Simulation summary

Y2Te2S (Ibam, orthorhombic) by r2SCAN+rVV10 → band gap pressure coefficient -77.7 meV/GPa, calculated volumetric deformation potential of the energy gap 4.54 eV, calculated aV (lowest direct gap) 7.35 eV, bulk modulus B 58.5 GPa
BaSrTa2O7 (Immm, orthorhombic) by DFT-r2SCAN → band gap pressure coefficient 8.6 meV/GPa, calculated volumetric deformation potential of the energy gap -1.05 eV, bulk modulus B 122 GPa
Zr2RhIrAs2 (Pm) by DFT-r2SCAN → band gap pressure coefficient 47.4 meV/GPa, calculated volumetric deformation potential of the energy gap -7.80 eV, calculated aV (lowest direct gap) -7.80 eV, bulk modulus B 164 GPa
C8H6Br2Cl2CuN4 (P21/c) by r2SCAN+rVV10 → band gap pressure coefficient -73.5 meV/GPa, calculated volumetric deformation potential of the energy gap 1.04 eV, calculated aV (lowest direct gap) 1.19 eV, d ln M/d ln V 0.11, bulk modulus B 14.1 GPa
Sr2PtO4 (I41/acd, tetragonal) by DFT-r2SCAN → band gap pressure coefficient 22.8 meV/GPa, calculated volumetric deformation potential of the energy gap -3.10 eV, calculated aV (lowest direct gap) -3.11 eV, bulk modulus B 136 GPa
NaWF6 (C2/m) by r2SCAN+U → band gap pressure coefficient 67.5 meV/GPa, calculated volumetric deformation potential of the energy gap -0.39 eV, calculated aV (lowest direct gap) -0.18 eV, d ln M/d ln V -0.01, bulk modulus B 5.7 GPa
Ho2Cu(SO4)2(TeO3)2 (P-1) by DFT-r2SCAN (remark: 4f levels left out; 4f moments left out) → band gap pressure coefficient 35.1 meV/GPa, calculated volumetric deformation potential of the energy gap -2.10 eV, calculated aV (lowest direct gap) -2.11 eV, d ln M/d ln V -0.09, bulk modulus B 59.8 GPa
epsilon-zinc hydroxide by DFT-r2SCAN → band gap pressure coefficient 25.0 meV/GPa, calculated volumetric deformation potential of the energy gap -1.13 eV, calculated aV (lowest direct gap) -1.13 eV, bulk modulus B 45.3 GPa